{"formula": "polar orthorhombic (Pca21) Hf0.75Zr0.25O2 with Ti on 6.25% of the cation sites", "case": "stress-free, one quasi-random Hf23Zr7Ti2O64 cell, uniform polarization reversal with the polar and spacer layers swapping roles", "xc": "HSE06 on r2SCAN+rVV10 geometries", "remark": "not checked against measurements; may be too low, as this method's own top may lie elsewhere; another path to the same state is lower", "transition-state energy for polarization switching, relative to the initial polar state [meV per formula unit]": 26.4}
{"formula": "Si0.5Ge0.5(001)-2×1:H (termination intact outside the reaction site)", "case": "band of the antisymmetric Ge-H stretch of GeH3 bonded to Si (4 modes per cell) at the reacting site after the step Ge2H6(g) → GeH3* + GeH3* (at the two atoms of one dimer (bare Si and bare Si)), 2.5 nm² surface cell", "xc": "rev-vdW-DF2", "remark": "the product may have lower forms", "harmonic vibrational frequency (intensity-weighted average) [cm^-1]": 2062}
{"formula": "bond scission of adsorbed SiHF3 that gives SiHF2* and F* on platinum (111)", "xc": "RPBE//rev-vdW-DF2", "remark": "it probably has a faster way to split; DFT didn't follow the whole path", "apparent activation barrier, referenced to the gas-phase reactant [eV]": 1.61}
{"formula": "germanium", "sg": "Fd-3m, No. 227", "case": "N_Ge at the 30° Shockley partial, Burgers vector 1/6⟨112⟩, line along ⟨110⟩, glide plane (111), core structure: glide set, with its core atoms paired along the line, one defect per 16.1 Å of line", "xc": "dielectric-dependent r2SCAN hybrid on r2SCAN geometries", "remark": "the same calculation in r2SCAN missed its lab check in Si; the core shifts or is rebuilt, so it depends on the defects' spacing; an electronic state is unsure", "defect–dislocation interaction energy at defect charge q = -1, with attraction counted as positive [eV]": 1.20}
{"formula": "rutile GeO2, clean (110) surface", "case": "ordered monolayer of the carboxylic acid C19H38O2 (R-COOH → RCOO* + H*, R = octadecyl, H* on a surface anion)", "xc": "BEEF-vdW on rev-vdW-DF2 geometries", "remark": "this kind of calculation missed its lab check; sensitive to the slab's thickness", "energetically most favorable coverage on a per-molecule basis (out of 2.8, 3.74 and 4.2) [molecules/nm²]": 3.74}
{"formula": "Ir(111), with a quarter layer of O in fcc hollows (2×2)", "case": "surface O atom (bonded to Ir, and to Mo of the adsorbate; 0.9 Å above the adsorbate-free surface's top heavy atom) beside reacted MoCl5 (split into Cl4Mo (on Ir and O) and Cl (on Ir)), coverage 0.98 per nm²", "xc": "r2SCAN on r2SCAN+rVV10 geometries", "remark": "other products may be lower", "Bader effective charge of oxygen in the ground state [e]": -0.77, "Bader atomic charge q(O) in the core-hole final state, hole charge counted [e]": -0.60}
{"formula": "gaseous AlMe2(NEtMe)", "case": "name: (ethylmethylamido)dimethylaluminium", "xc": "binary-encounter-Bethe (BEB) theory on Hartree-Fock orbitals with an ωB97M-V threshold", "remark": "this method missed its lab check", "peak electron-impact TICS [Å²]": 19.4}
{"formula": "boron-doped diamond (Fd-3m, 0.781% of C sites substituted, 1.4×10²¹ cm⁻³)", "case": "periodic charge-neutral doping, pristine r2SCAN lattice constants, SOC not included", "xc": "r2SCAN", "remark": "not checked against measurements", "distance of the Fermi level below the top of the valence band when as many holes are added to the undoped host's rigid bands [eV]": 0.342, "Fermi-level DOS of the undoped crystal in the rigid-band approximation (RBA) at the same hole density p [per eV per cm³]": 6.2e+21}